DFT results

We ran PBEsol on HfZrS4 in P4/nbm (remark: doubtful) and found that its direction-averaged hole mass m$_h$ (harmonic mean) is 0.282 m₀.

When Al$_{11}$Nb$_2$Ti$_3$ in P4mm is calculated with PBEsol, the formation energy from the elements is -0.4 eV atom⁻¹.